non-crystalline Zr–Bi–Te–O (14.1 at.% Zr, 12 at.% Bi, 9.2 at.% Te and 64.7 at.% O) by r2SCAN+rVV10 (remark: a learned potential made the glass) → density ρ 6.321 g/cc, tensile modulus 62.2 GPa, mean cation coordination number 5.43, mean nearest-neighbour bond distance 2.157 Å, energy of formation from the elements -2.24 eV per atom
amorphous Zr89Ta11 oxide by r2SCAN+rVV10 (remark: a learned potential made the glass) → density ρ 5.891 g/cc, tensile modulus 135 GPa, mean cation coordination number 6.57, mean nearest-neighbour bond distance 2.126 Å, energy of formation from the elements -3.58 eV per atom
amorphous Ga15Te85 by a learned potential → density ρ 5.556 g/cc, number density (ρN) 28.13 atoms/nm³, ⟨CN⟩ 2.607
non-crystalline GeAsSbSe (atomic ratio Ge:As:Sb:Se = 30:15:24:31) by r2SCAN+rVV10 (remark: a learned potential made the glass) → density ρ 5.164 g/cc, tensile modulus 31.1 GPa, CN_avg 3.07, mean nearest-neighbour bond distance 2.567 Å, energy of formation from the elements -0.0224 eV per atom